First-principles data

tetragonal ordered Hf₀.₆Zr₀.₄C [I4/mmm] / PBEsol / bulk modulus K: 244 GPa
hexagonal Ti₂AlN [P6₃/mmc] / r2SCAN+D3(BJ) / mean density of states in a window of roughly ±0.4 eV centred on EF: 0.415 states/eV per atom
monoclinic Cu₂HfSe₃ [P2₁/m], nanosheet, 1 layer / r2SCAN+D3(BJ) / ⟨dNN⟩: 2.462 Å / thickness t measured between outermost atomic centres: 3.445 Å / a-axis lattice constant: 3.748 Å / b lattice parameter: 10.99 Å
orthorhombic LaCo₂Ga₅ [Immm], (010) face, 17.1 Å film / r2SCAN / mean density of states in a window of roughly ±0.2 eV centred on EF: 0.491 states/eV per atom
monoclinic Hf₂ZrV₂Se₁₀ [C2/m], phosphorus dopant on a selenium site (next to 2 Hf and 1 V), 10% P / MGGAC / mean density of states in a window of roughly ±0.4 eV centred on EF: 0.328 states/eV per atom / spin polarization around the Fermi energy: 50.08 % / net spin magnetization integrated over the cell: 1.344 μ_B / largest single-site spin moment (m_max): 1.560 μ_B
Y4Al3Zn3 [Amm2] / r2SCAN / cell volume per atom: 21.9 Å^3/atom
GdZnPO [R-3m], (11-20) surface, 9.7 Å film / EV93 / net spin moment: 1.75 μB/atom
trigonal Ca₂Au₂PSb [P3m1], tellurium dopant on an antimony site, 1 in 9 / r2SCAN (remark: doubtful) / mean density of states in a window of roughly ±0.4 eV centred on EF: 0.241 states/eV per atom
monoclinic W₂Pt₄Ni₃ [C2/m] / BLYP (remark: doubtful: it includes the strain energy of another functional's geometry) / formation energy per atom: -0.18 eV/atom
orthorhombic Ge₃O₄ [Pbam], (010) face, 20.9 Å film / HSE06 / calculated min. direct gap: 2.518 eV
Co2NiCuAl4 [Pmm2], Ir substituting for Co (site 1 of 2), 1 in 8 / r2SCAN / substitutional energy: -1.04 eV
Pt2Ag3 [I4/mmm], (101) surface, 5.5 Å film / r2SCAN / surface energy σ: 1.43 J/m2
Ta3TiC3Si [Cm] / PBEsol / mean density of states in a window of roughly ±0.2 eV centred on EF: 0.342 states/eV per atom / shear modulus (VRH average): 101.2 GPa / Hill Young's modulus EH: 252.8 GPa / ν (Hill average): 0.249 / polycrystalline P-wave velocity: 5.338 km s⁻¹ / transverse sound velocity vt of the polycrystalline aggregate: 3.085 km s⁻¹
YPd8Ga4 [C2/m], Sn substituting for Ga, 1 in 8 / r2SCAN / substitutional energy: 0.76 eV
orthorhombic Ag₂La₄HgSn [Pmmm] / PBEsol / mean density of states in a window of roughly ±0.4 eV centred on EF: 0.952 states/eV per atom
monoclinic Cd₃Hg₃S₂Te₄ [Pm], neutral copper in an interstitial position, 24-atom cell / HSE06 / calculated width of the largest electronic gap close to EF: 0.365 eV / calculated HOMO-LUMO gap: 0.000 eV